Simulation summary

1. Ba2OTe (No. 129), in the Sr2OTe lattice: MACE-MPA-0 (machine-learned potential) (remark: without LO-TO splitting) highest-frequency Γ mode without LO–TO splitting 419 1/cm
2. InIrTiMg (No. 216): PBEsol hole effective mass (harmonic mean over directions) 0.715 m_e, G_VRH 43.48 GPa, Young's modulus E in the Hill approximation 118.8 GPa, single-crystal elastic constant C11 170.3 GPa, single-crystal elastic constant C12 136.7 GPa